Computed values

At the PBEsol level, Ag3CaGa2 in P6/mmm shows a unit-cell parameter a of 5.614 Å, a cell length c of 4.252 Å, a volumetric mass density of 7.199 g/cc and an average nearest-neighbor distance of 2.768 Å.